DFT results

A15 Nb₃Te, 300 K by DFT-r2SCAN (remark: metallic, and in good metals electrons carry most of the heat; the lattice part leaves out scattering by electrons, so may be too high) -> electronic thermal conductivity by Wiedemann Franz at 300 K 22 W/(m K), lattice thermal conductivity 21 W/(m K), isotopically pure lattice thermal conductivity 22 W/(m K), lattice thermal conductivity in 100 nm grains 14 W/(m K), lattice thermal diffusivity 9.8 mm²/s, isochoric heat capacity 2.14 MJ/(m³ K), heat capacity weighted anharmonic linewidth percent of frequency 0.28
AgBiCr2O8 (I-4), holes by HSE06+SOC (remark: The holes are so heavy that they may hop rather than move in bands, which the calculation assumes) -> Seebeck coefficient at 300 K (doping 1e+18 per cm³) 754 μV/K, Seebeck coefficient at 300 K (doping 1e+19 per cm³) 556 μV/K, Seebeck coefficient at 300 K (doping 1e+20 per cm³) 358 μV/K, Seebeck coefficient at 300 K (doping 1e+21 per cm³) 167 μV/K